DFT results

HCN adsorbate on Ni₂Al₃(101̄1), Al-terminated by detailed balance with unit sticking on rev-vdW-DF2 (remark: this method missed its lab check on binding energies) => log10 of the desorption rate constant in s⁻¹ (200 °C) -8.6, log10 of the desorption rate constant in s⁻¹ (300 °C) -4.1, log10 of the desorption rate constant in s⁻¹ (400 °C) -0.9
Pt(CH₃)₂(CO)₂* on Pt(111) by detailed balance with unit sticking on RPBE//rev-vdW-DF2 (remark: the same calculation in rev-vdW-DF2 missed its lab check on binding energies) => log10 of the desorption rate constant in s⁻¹ (200 °C) 7.2, log10 of the desorption rate constant in s⁻¹ (300 °C) 9.0, log10 of the desorption rate constant in s⁻¹ (400 °C) 10.3
CH₃CHCH₂* on Rh(100) by detailed balance with unit sticking on optB88-vdW//rev-vdW-DF2 (remark: the same calculation in rev-vdW-DF2 missed its lab check on binding energies) => log10 of the desorption rate constant in s⁻¹ (200 °C) 2.3, log10 of the desorption rate constant in s⁻¹ (300 °C) 4.8, log10 of the desorption rate constant in s⁻¹ (400 °C) 6.6
adsorbed atomic Cl on Al-terminated NiAl(100) by detailed balance with unit sticking on optB88-vdW//rev-vdW-DF2 (remark: the same calculation in rev-vdW-DF2 missed its lab check on binding energies) => log10 of the desorption rate constant in s⁻¹ (200 °C) -31.3, log10 of the desorption rate constant in s⁻¹ (300 °C) -23.4, log10 of the desorption rate constant in s⁻¹ (400 °C) -17.8
Al(N(CH3)2)2Cl adsorbed on Al/Cu-terminated θ-CuAl2(101) by detailed balance with unit sticking on RPBE//rev-vdW-DF2 (remark: the same calculation in rev-vdW-DF2 missed its lab check on binding energies) => log10 of the desorption rate constant in s⁻¹ (200 °C) 10.9, log10 of the desorption rate constant in s⁻¹ (300 °C) 12.4, log10 of the desorption rate constant in s⁻¹ (400 °C) 13.4
CH3CHCHC(CH3)O adsorbed on Al/Ru-terminated RuAl(110) by detailed balance with unit sticking on optB88-vdW//rev-vdW-DF2 (remark: the same calculation in rev-vdW-DF2 missed its lab check on binding energies) => log10 of the desorption rate constant in s⁻¹ (200 °C) -5.7, log10 of the desorption rate constant in s⁻¹ (300 °C) -1.3, log10 of the desorption rate constant in s⁻¹ (400 °C) 1.7
Cu(P(CH3)3)Cp adsorbed on Cu(111) by detailed balance with unit sticking on r²SCAN+rVV10//rev-vdW-DF2 (remark: the same calculation in rev-vdW-DF2 missed its lab check on binding energies) => log10 of the desorption rate constant in s⁻¹ (200 °C) -5.5, log10 of the desorption rate constant in s⁻¹ (300 °C) -1.6, log10 of the desorption rate constant in s⁻¹ (400 °C) 1.1
Al(CH3)2I adsorbed on Al-terminated D023-ZrAl3(110) by detailed balance with unit sticking on r²SCAN+rVV10//rev-vdW-DF2 (remark: the same calculation in rev-vdW-DF2 missed its lab check on binding energies; some starts fell apart, so it may be short-lived) => log10 of the desorption rate constant in s⁻¹ (200 °C) 1.8, log10 of the desorption rate constant in s⁻¹ (300 °C) 4.6, log10 of the desorption rate constant in s⁻¹ (400 °C) 6.5
CH₂CHCHCH₂ on Si-terminated hexagonal MoSi₂(101̄1) by detailed balance with unit sticking on rev-vdW-DF2 (remark: this method missed its lab check on binding energies) => log10 of the desorption rate constant in s⁻¹ (200 °C) 2.4, log10 of the desorption rate constant in s⁻¹ (300 °C) 5.1, log10 of the desorption rate constant in s⁻¹ (400 °C) 7.0